scalar-relativistic ωB97M-V predicts that an isolated pair of neutral He and Ga atoms (lowest electronic state found, spin-unrestricted) (remark: unlike r2SCAN's) has a net number of unpaired spins (0.5 Å apart) of 1.

scalar-relativistic CCSD(T) gives the nitrogen–zirconium neutral-atom pair in isolation (lowest unrestricted SCF solution located) (remark: less sure, as one determinant describes the pair poorly; unlike r2SCAN's) a net number of unpaired spins (0.8 Å apart) of 1.

scalar-relativistic r2SCAN predicts that the strontium–tellurium neutral-atom pair in isolation (lowest unrestricted SCF solution located) has a net number of unpaired spins (0.8 Å apart) of 2, a net number of unpaired spins (0.9 Å apart) of 2, a net number of unpaired spins (1 Å apart) of 2, a net number of unpaired spins (1.1 Å apart) of 2, a net number of unpaired spins (1.2 Å apart) of 2 and a net number of unpaired spins (1.3 Å apart) of 2.

scalar-relativistic LDA gives an isolated pair of neutral Na and Ga atoms (lowest electronic state found, spin-unrestricted) (remark: unlike r2SCAN's) a net number of unpaired spins (0.7 Å apart) of 2 and a net number of unpaired spins (2.6 Å apart) of 0.00.

scalar-relativistic r2SCAN predicts that the indium–cesium neutral-atom pair in isolation (lowest unrestricted SCF solution located) has a net number of unpaired spins (1.6 Å apart) of 2, a net number of unpaired spins (1.8 Å apart) of 2, a net number of unpaired spins (2 Å apart) of 2, a net number of unpaired spins (2.2 Å apart) of 2, a net number of unpaired spins (2.4 Å apart) of 2 and a net number of unpaired spins (2.6 Å apart) of 2.

scalar-relativistic MP2 gives an isolated pair of neutral Sr and Hf atoms (lowest electronic state found, spin-unrestricted) (remark: unlike r2SCAN's) a net number of unpaired spins (1.2 Å apart) of 0.00, a net number of unpaired spins (1.8 Å apart) of 0.00 and a net number of unpaired spins (2 Å apart) of 2.

scalar-relativistic r2SCAN gives the xenon–barium neutral-atom pair in isolation (lowest unrestricted SCF solution located) a net number of unpaired spins (1.5 Å apart) of 4, a net number of unpaired spins (1.6 Å apart) of 4, a net number of unpaired spins (1.8 Å apart) of 0.00, a net number of unpaired spins (2 Å apart) of 0.00, a net number of unpaired spins (2.2 Å apart) of 0.00 and a net number of unpaired spins (2.4 Å apart) of 0.00.

scalar-relativistic r2SCAN predicts that a neutral Sn atom interacting with a second neutral Sn atom in vacuum (lowest unrestricted SCF solution located) (remark: spin-contaminated, so the true ground state's may differ) has a net number of unpaired spins (0.9 Å apart) of 0.00.

scalar-relativistic r2SCAN gives the magnesium–indium neutral-atom pair in isolation (lowest unrestricted SCF solution located) a net number of unpaired spins (1.8 Å apart) of 3, a net number of unpaired spins (2 Å apart) of 1, a net number of unpaired spins (2.2 Å apart) of 1, a net number of unpaired spins (2.4 Å apart) of 1, a net number of unpaired spins (2.6 Å apart) of 1 and a net number of unpaired spins (2.8 Å apart) of 1.

scalar-relativistic CCSD(T) predicts that the chlorine–tantalum neutral-atom pair in isolation (lowest unrestricted SCF solution located) (remark: less sure, as one determinant describes the pair poorly; unlike r2SCAN's) has a net number of unpaired spins (1.8 Å apart) of 2 and a net number of unpaired spins (2 Å apart) of 2.

scalar-relativistic r2SCAN gives an isolated pair of neutral S and Zn atoms (lowest electronic state found, spin-unrestricted) a net number of unpaired spins (1.8 Å apart) of 0.00 and a net number of unpaired spins (2 Å apart) of 0.00.

scalar-relativistic ωB97M-V gives the calcium–cesium neutral-atom pair in isolation (lowest unrestricted SCF solution located) (remark: unlike r2SCAN's) a net number of unpaired spins (0.3 Å apart) of 3, a net number of unpaired spins (1 Å apart) of 1 and a net number of unpaired spins (1.4 Å apart) of 1.

scalar-relativistic r2SCAN gives an isolated pair of neutral Cl and Y atoms (lowest electronic state found, spin-unrestricted) a net number of unpaired spins (1.2 Å apart) of 4, a net number of unpaired spins (1.3 Å apart) of 2, a net number of unpaired spins (1.4 Å apart) of 0.00, a net number of unpaired spins (1.5 Å apart) of 0.00, a net number of unpaired spins (1.6 Å apart) of 0.00 and a net number of unpaired spins (1.8 Å apart) of 0.00.

scalar-relativistic PBE0 gives an isolated pair of neutral N and Sc atoms (lowest electronic state found, spin-unrestricted) (remark: unlike r2SCAN's) a net number of unpaired spins (0.4 Å apart) of 2 and a net number of unpaired spins (0.45 Å apart) of 2.

scalar-relativistic r2SCAN predicts that the sodium–thallium neutral-atom pair in isolation (lowest unrestricted SCF solution located) has a net number of unpaired spins (0.25 Å apart) of 2, a net number of unpaired spins (0.3 Å apart) of 0.00, a net number of unpaired spins (0.35 Å apart) of 2, a net number of unpaired spins (0.4 Å apart) of 2, a net number of unpaired spins (0.45 Å apart) of 2 and a net number of unpaired spins (0.5 Å apart) of 2.

scalar-relativistic CCSD(T) gives an isolated pair of neutral Kr and Sb atoms (lowest electronic state found, spin-unrestricted) (remark: unlike r2SCAN's) a net number of unpaired spins (0.4 Å apart) of 1, a net number of unpaired spins (0.5 Å apart) of 3, a net number of unpaired spins (0.6 Å apart) of 3 and a net number of unpaired spins (0.7 Å apart) of 1.

scalar-relativistic r2SCAN gives the nitrogen–chromium neutral-atom pair in isolation (lowest unrestricted SCF solution located) a net number of unpaired spins (0.35 Å apart) of 1, a net number of unpaired spins (0.4 Å apart) of 1, a net number of unpaired spins (0.45 Å apart) of 1, a net number of unpaired spins (0.5 Å apart) of 1, a net number of unpaired spins (0.6 Å apart) of 3 and a net number of unpaired spins (0.7 Å apart) of 3.

scalar-relativistic r2SCAN predicts that an isolated pair of neutral Sr and Bi atoms (lowest electronic state found, spin-unrestricted) has a net number of unpaired spins (0.35 Å apart) of 1, a net number of unpaired spins (0.4 Å apart) of 3, a net number of unpaired spins (0.45 Å apart) of 5, a net number of unpaired spins (0.6 Å apart) of 3, a net number of unpaired spins (0.7 Å apart) of 1 and a net number of unpaired spins (0.8 Å apart) of 1.

scalar-relativistic r2SCAN predicts that an isolated pair of neutral Y atoms (lowest electronic state found, spin-unrestricted) has a net number of unpaired spins (0.3 Å apart) of 0.00, a net number of unpaired spins (0.35 Å apart) of 0.00, a net number of unpaired spins (0.4 Å apart) of 0.00, a net number of unpaired spins (0.45 Å apart) of 0.00, a net number of unpaired spins (0.5 Å apart) of 2 and a net number of unpaired spins (0.6 Å apart) of 2.

scalar-relativistic CCSD(T) predicts that the fluorine–osmium neutral-atom pair in isolation (lowest unrestricted SCF solution located) (remark: unlike r2SCAN's) has a net number of unpaired spins (0.6 Å apart) of 1.

scalar-relativistic r2SCAN predicts that the krypton–ruthenium neutral-atom pair in isolation (lowest unrestricted SCF solution located) has a net number of unpaired spins (0.9 Å apart) of 0.00, a net number of unpaired spins (1 Å apart) of 0.00, a net number of unpaired spins (1.1 Å apart) of 2, a net number of unpaired spins (1.2 Å apart) of 2, a net number of unpaired spins (1.3 Å apart) of 2 and a net number of unpaired spins (1.4 Å apart) of 2.

scalar-relativistic r2SCAN gives the calcium–arsenic neutral-atom pair in isolation (lowest unrestricted SCF solution located) a net number of unpaired spins (0.2 Å apart) of 1, a net number of unpaired spins (0.25 Å apart) of 1, a net number of unpaired spins (0.3 Å apart) of 1, a net number of unpaired spins (0.35 Å apart) of 1, a net number of unpaired spins (0.4 Å apart) of 1 and a net number of unpaired spins (0.45 Å apart) of 3.

scalar-relativistic r2SCAN gives the boron–scandium neutral-atom pair in isolation (lowest unrestricted SCF solution located) a net number of unpaired spins (0.1 Å apart) of 2, a net number of unpaired spins (0.125 Å apart) of 2, a net number of unpaired spins (0.15 Å apart) of 2, a net number of unpaired spins (0.2 Å apart) of 2, a net number of unpaired spins (0.25 Å apart) of 0.00 and a net number of unpaired spins (0.3 Å apart) of 0.00.

scalar-relativistic MP2 predicts that an isolated pair of neutral Li and N atoms (lowest electronic state found, spin-unrestricted) (remark: unlike r2SCAN's) has a net number of unpaired spins (1.1 Å apart) of 0.00.